Simulation summary

We ran transition-state theory on rev-vdW-DF2//r²SCAN+rVV10 on the reaction SiH3CH3(g) → SiH2CH3* + H* (dissociative adsorption) at the two atoms of one dimer (bare Si and bare Si) on clean Si(001)-2×1 with one Sn atom just underneath the site (2.36 nm² cell) (remark: r2SCAN+rVV10 missed its lab check on barriers) and found that its log10 of the rate constant of crossing the barrier in s⁻¹ (from the adsorbed state, 800 °C) is 10.6 and its log10 of the rate constant of crossing the barrier in s⁻¹ (from the adsorbed state, 1000 °C) is 10.8.
We ran DFT-r2SCAN on polar orthorhombic (Pca21) ZrO2 with Sr on 6.25% of the cation sites and Mo on 6.25% of the cation sites (stress-free, one quasi-random Zr28Sr2Mo2O64 cell) (remark: not checked against measurements; the polar phase is strongly distorted) and found that its lattice constant a is 5.338 Å, its lattice constant b is 5.111 Å and its lattice constant c is 5.137 Å.